Computed values

- GaNiFe₂(110) slab in F4̄3m, 6.0 Å thick film: DFT-HSE06 magnetic moment 1.65 Bohr magnetons per atom
- InAg₃ in Fmmm: DFT-r2SCAN unit cell dimension a 5.949 Å, lattice constant b 5.951 Å, cell length c 16.59 Å, D_calc 9.914 g/cm³, mean nearest-neighbor separation 2.935 Å, average distance d_avg from Ag to the 12 nearest atoms 2.961 Å
- Sr2Pd4GeBi3 in P-4m2, neutral Sr vacancy, 30-atom cell: DFT-r2SCAN mean radial shift ⟨Δr⟩ of the defect's first neighbours (negative if inward) 0.011 Å, largest displacement of a host atom 0.294 Å
- AlZr₂N in R3̄m: optPBE-vdW electronic density of states near the Fermi level (within about 0.2 eV) 0.382 states/eV per atom, average Fermi velocity 4.433 10⁵ m/s
- Ni₂V₄P₃(010) slab in Amm2, 20.9 Å thick film: DFT-r2SCAN surface formation energy 2.18 J/m2
- PbCaBa(101) slab in P4/nmm, 8.9 Å thick film: WC (remark: doubtful: the gap is so narrow that the bands may be crossed or inverted) theoretical E_g 0.07 eV
- SrLi₂PH in Cmcm: DFT-PBEsol (remark: doubtful) cell length c 7.095 Å
- ZnAu₂Mn(110) slab in Fm3̄m, 4.4 Å thick film: DFT-r2SCAN theoretical E_g 0.00 eV
- ordered AlP₀.₂As₀.₂Sb₀.₆ in R3m, neutral aluminum vacancy (next to 4 Sb), vs. pure elements, 40 atoms/cell: DFT-PBEsol (remark: doubtful) ΔE_f 1.92 eV
- Ga₃Zn₃V in R3̄m: DFT-HSE06 electronic density of states near the Fermi level (within about 0.4 eV) 0.229 states/eV per atom
- ordered SnS₀.₅Se₀.₅Te in C2/m, neutral selenium on the tin site (next to 2 S, 2 Se and 2 Te), 36-atom host supercell: SOGGA electronic density of states near the Fermi level (within about 0.4 eV) 0.301 states/eV per atom
- NiBiSe in P213: OFR2 electronic density of states near the Fermi level (within about 0.4 eV) 0.502 states/eV per atom